## slab model of the monoclinic ZrO2 (111) surface (P21/c, free-standing, 3 cation layers), H2O adsorbed on both faces, 4 per 49 Å² on each
r2SCAN+rVV10 results
remark: this method missed its lab check
surface formation energy (mean of both faces, relative to the crystal and free H2O at 0 K): -0.2 J/m2
integral adsorption energy per H2O, starting from the uncovered film (negative for exothermic uptake): -1.321 eV

## slab model of the tetragonal HfO2 (112) surface (P42/nmc, free-standing, 8 cation layers), indexing cell: 3.6 × 3.6 × 5.2 Å, adsorbate: O (as peroxide), coverage per face: 1 O per 36 Å² cell
LDA on r2SCAN+rVV10 geometries results
remark: not checked against measurements
surface formation energy (mean of both faces, relative to the crystal and free O2 at 0 K): 1.5 J/m2
relative energy (references: bulk monoclinic P21/c and free O2, 0 K): 549.0 meV per cation
energy of the uncleaved crystal above the bulk monoclinic phase (space group P21/c): 114.6 meV per cation
surface peroxide formation energy E_f per extra O atom (bare slab reference, O2 reservoir, negative if favorable): -0.866 eV
abs(E_vac(top face) − E_vac(bottom face)): 0.98 eV

## unsupported (011) nanosheet comprising 8 cationic layers of orthorhombic Pca21-Hf0.5Zr0.5O2, polarization along c, alternating Hf and Zr planes, 1×2 supercell, 1 O²⁻ moved from the negative to the positive surface per 75 Å² cell
one-shot HSE06 on r2SCAN+rVV10 orbitals and geometries results
remark: not checked against measurements
surface formation energy (mean of both faces): 1.5 J/m2
ΔE vs. bulk monoclinic (P21/c): 515.6 meV per cation
energy of the uncleaved crystal above the bulk monoclinic phase (space group P21/c): 66.1 meV per cation